Nb4AlC3 MAX phase, Mo on the Nb site (3-fold site), doped with 4.17% molybdenum; SOGGA; DOS within ~0.4 eV of EF 0.326 states/eV per atom